Calculated properties

Task: estimate the DFT-r2SCAN result for Ta3Nb3Au (P-1).
Answer: Bader volume averaged over Ta sites 17.4 Å^3, Bader volume averaged over Nb sites 16.7 Å^3 and Bader volume averaged over Au sites 22.2 Å^3

Task: estimate the DFT-r2SCAN result for BaSr2Ga2Sn2 (Immm).
Answer: interband contribution to ε_2 at 3 eV 11 and interband contribution to ε_2 at 5 eV 6.4

Task: estimate the DFT-r2SCAN result for Ta₆FeAl (Pm-3).
Answer: heat of formation -0.08 eV atom⁻¹

Q: What does DFT-r2SCAN give for Sr₂Ni₃IrGe₄ (P-4m2)?
A: The g(E_F) is 0.48 per eV per atom.

Q: What does DFT-r2SCAN give for CaCoNiP₂ (I-4m2)?
A: The second-order elastic constant C11 is 260 GPa, the second-order elastic constant C12 is 51.0 GPa, the second-order elastic constant C13 is 67.5 GPa, the second-order elastic constant C33 is 206 GPa, the second-order elastic constant C44 is 108 GPa and the second-order elastic constant C66 is 88.8 GPa.

Task: estimate the DFT-r2SCAN result for TiIr₃Ga₂ (P4/mmm).
Answer: interband contribution to ε_2 at 3 eV 17 and interband contribution to ε_2 at 5 eV 11

Q: What does r²SCAN+rVV10 give for C₇H₅ClO₂Ru (P2₁/c)?
A: The ⟨q_Bader⟩(Ru) is 0.93 e, the ⟨q_Bader⟩(H) is 0.14 e, the ⟨q_Bader⟩(C) is 0.20 e, the ⟨q_Bader⟩(O) is -1.20 e and the ⟨q_Bader⟩(Cl) is -0.60 e.

Task: estimate the DFT-r2SCAN result for Mg₃Ni₂AuIn₃ (P-62m).
Answer: mean atomic volume 17.7 Å³/atom

Task: estimate the DFT-r2SCAN result for Mg₄Pd₂Sn₃ (C2/m).
Answer: modulus of elasticity in shear 24.3 GPa, Young modulus 65.2 GPa, Poisson's ratio 0.34, calculated density 5.99 g/cm3, bulk modulus B 68.6 GPa and universal anisotropy factor A_U 0.55

Task: estimate the DFT-r2SCAN result for RbKCdSn (Amm2).
Answer: hole effective mass along the b axis 0.56 m₀, a-axis hole effective mass 1.0 m₀ and c-axis hole effective mass 2.6 m₀

Task: estimate the r²SCAN+U result for Er₂Co(SO₄)₂(TeO₃)₂ (P-1).
Answer: B_0 52 GPa

Q: What does r²SCAN+rVV10 give for C₈H₉NOS (P-1)?
A: The bulk/shear modulus ratio is 1.85, the longitudinal elastic wave velocity (v_l) is 3.76 km s⁻¹, the transverse elastic wave velocity v_t is 2.11 km s⁻¹, the Debye sound velocity v_D is 2.35 km s⁻¹, the Debye temperature (Θ_D) is 329 K and the theoretical minimum κ_L is 0.98 W m-1 K-1.

Task: estimate the DFT-r2SCAN result for CaCoRhSi₂ (I-4m2).
Answer: absolute value of eQV_zz/h at the cobalt nucleus 29.3 MHz, maximum cobalt nuclear quadrupole resonance (NQR) frequency 6.27 MHz, rhodium electric field gradient (V_zz) 0.12 ×10²¹ V/m², (V_xx − V_yy)/V_zz at the Rh site 0.00, silicon electric field gradient (V_zz) 1.75 ×10²¹ V/m² and (V_xx − V_yy)/V_zz at the Si site 0.25

Task: estimate the r²SCAN+rVV10 result for Tl₂CaGeCl₆ (R-3).
Answer: hole effective mass in the ab plane 1.7 m₀ and c-axis hole effective mass 1.5 m₀

Task: estimate the DFT-r2SCAN result for HfNbC₂ (R-3m).
Answer: hafnium 5d density of states at the Fermi energy per eV per hafnium atom 0.23, niobium 4d density of states at the Fermi energy per eV per niobium atom 0.62 and carbon 2p density of states at the Fermi energy per eV per carbon atom 0.17

Task: estimate the DFT-r2SCAN result for Mg₇Ag₅In (Imm2).
Answer: optical dielectric constant (real part, 633 nm) -27 and imaginary part of the dielectric constant at a wavelength of 633 nm 16

Q: What does DFT-r2SCAN give for Li3Tm3ZrS8 (R-3m)?
A: The first-neighbor distance r(Zr–S) is 2.58 Å, the first-neighbor distance r(Tm–S) is 2.68 Å and the first-neighbor distance r(Li–S) is 2.69 Å.

Q: What does DFT-r2SCAN give for Zr₃Co₃Ga (Cmcm)?
A: The average interband dielectric loss factor ε″ over the 800–2500 nm band is 46.

Q: What does DFT-HSE06 give for Li₂Mg₃PuO₆ (C2/m)?
A: The computed energy band gap is 3.55 eV.

Task: estimate the DFT-r2SCAN result for Zr₃NiGe₃ (C2/m).
Answer: interband contribution to ε_2 at 3 eV 15 and interband contribution to ε_2 at 5 eV 12

Task: estimate the r²SCAN shifted to the HSE06 gap + SOC result for FrSnSb (P6₃mc).
Answer: ordinary index n_o at 589 nm (E ⊥ c) 3.92 and real part of the refractive index for E ∥ c at 589 nm 3.12

Q: What does DFT-HSE06 give for RbTbZnTe3 (Cmcm) (remark: 4f levels left out)?
A: The computed minimum direct energy gap is 2.08 eV, the computed band gap in the presence of spin-orbit coupling is 1.81 eV and the computed direct band gap with SOC is 1.85 eV.

Task: estimate the DFT-r2SCAN result for Zr₃RhPt₂ZnIn₂ (Amm2).
Answer: density of states at the Fermi level with spin-orbit coupling 0.56 per eV per atom

Q: What does DFT-r2SCAN give for BiIr4S8 (C2/m)?
A: The absorption cross section per unit volume of a small sphere in water from 400 to 700 nm is 6.9 μm²/μm³ and the absorption cross section per unit volume of a small sphere in water from 700 to 1350 nm is 1.4 μm²/μm³.

Task: estimate the DFT-r2SCAN result for Sr₂Zn₂Ga (C2/m).
Answer: ⟨q_Bader⟩(Sr) 1.28 e, ⟨q_Bader⟩(Zn) -0.83 e and ⟨q_Bader⟩(Ga) -0.91 e

Q: What does r²SCAN+rVV10 give for K₃Ac₃SnS₈ (R-3m)?
A: The ⟨q_Bader⟩(K) is 0.82 e, the ⟨q_Bader⟩(Ac) is 2.07 e, the ⟨q_Bader⟩(Sn) is 1.68 e and the ⟨q_Bader⟩(S) is -1.29 e.

Q: What does DFT-r2SCAN give for Nb₃VSn₂C₂ (P3m1)?
A: The R(450 nm) is 46 %, the R(550 nm) is 47 %, the R(633 nm) is 50 % and the R(650 nm) is 51 %.

Q: What does r²SCAN+rVV10 give for SrLa2P (R-3m)?
A: The optical dielectric constant (real part, 633 nm) is -1.7 and the imaginary part of the dielectric constant at a wavelength of 633 nm is 6.2.

Task: estimate the DFT-r2SCAN result for LaMg4Pd2 (Cmmm).
Answer: resistivity–mean free path product along the worst axis 17.7 ×10⁻¹⁶ Ω m²

Q: What does DFT-r2SCAN give for Sr₂NiSi₂ (C2/m)?
A: The modulus of elasticity in shear is 20.2 GPa, the Young modulus is 52.9 GPa, the Poisson's ratio is 0.31, the calculated density is 4.13 g/cm3, the bulk modulus B is 44.6 GPa and the universal anisotropy factor A_U is 2.6.

Q: What does DFT-r2SCAN give for Fr₂HgH₄ (Pnma)?
A: The heat of formation is -0.17 eV atom⁻¹.

Task: estimate the r²SCAN+rVV10 result for C17H17NO3 (P21/m).
Answer: Bader volume averaged over C sites 9.5 Å^3, Bader volume averaged over H sites 6.4 Å^3, Bader volume averaged over O sites 15.8 Å^3 and Bader volume averaged over N sites 7.3 Å^3